Computed values

With r2SCAN+rVV10, we obtain for the reaction ZnEt2 → ZnEt* + Et* (ZnEt2 = diethylzinc) on a-HfO2 slab with 6.7 surface OH per nm² (1.19 nm² cell) (remark: this method missed its lab check on barriers; one patch of a glass that a learned potential made) an Ea from the adsorbed state of 0.53 eV and an ETS − E(separated reactants) of -0.54 eV.
With ωB97M-V//r2SCAN+rVV10, we obtain for the reaction [C2H3O2]* + Ru(acac)2(CO)2 → [C2H3O2]Ru(acac)2(CO)* + CO (Ru(acac)2(CO)2 = bis(acetylacetonato)dicarbonylruthenium) at a full inhibitor layer of acetic acid (bound by AcOH + OH* → C2H3O2* + H2O; 0.7 per nm²) on methyl-terminated amorphous SiO2 with residual OH (2.8 Si-CH3 and 1.4 OH per nm²), a model of SiOCH (1.45 nm² cell) (remark: not checked against measurements; crowded by its periodic images; one patch of a glass that a learned potential made; the slab may have a lower form) an Ea from the adsorbed state of 2.49 eV.
With r2SCAN+rVV10, we obtain for the reaction RuCpEt(CO)2 → Ru(C5H5)(CO)2* + Et* (RuCpEt(CO)2 = dicarbonyl(cyclopentadienyl)(ethyl)ruthenium) on clean (100) surface of TiN (1.16 nm² cell) (remark: this method missed its lab check on barriers; a structure isn't fully relaxed) an Ea from the adsorbed state of 1.43 eV and an ETS − E(separated reactants) of -0.33 eV.